Simulation summary

We ran r²SCAN+rVV10 on rescaled r²SCAN geometries on Cl in an interstitial position in AlTa2C (space group P63/mmc) (P_Cl2 = 1 bar, solid solution only, compounds not considered) (remark: not checked against measurements) and found that its log10 of the solubility in Cl atoms per host atom (100 °C) is -32.3, its log10 of the solubility in Cl atoms per host atom (400 °C) is -20.2 and its log10 of the solubility in Cl atoms per host atom (800 °C) is -14.6.
When Cl in an interstitial position in Au (gold) (space group Fm-3m) (P_HCl = P_H2 = 1 bar, solid solution only, compounds not considered) is calculated with RPBE on rescaled r²SCAN geometries (remark: not checked against measurements; the small cell strains the interstitial, raising its energy), the log10 of the solubility in Cl atoms per host atom (100 °C) is -59.2, the log10 of the solubility in Cl atoms per host atom (400 °C) is -34.9 and the log10 of the solubility in Cl atoms per host atom (800 °C) is -23.6.